DFT results

DFT (r2SCAN) predicts that In₃Ge (I4/mmm) (on the lattice of In3Sn) has a resistivity times mean free path, ρλ (along c) of 7.336 10⁻¹⁶ Ω m².

hybrid DFT (HSE06) gives Cd₅SnS₅Te (P3m1) a formation energy of -0.49 eV per atom.

WC gives BaO (F-43m) a volume of 25.6 Å³ per atom.

hybrid DFT (HSE06) gives CsRbLi₂Zn₂O₄ (C222) (+2% uniaxial strain along [001]) a calculated smallest direct gap of 4.051 eV.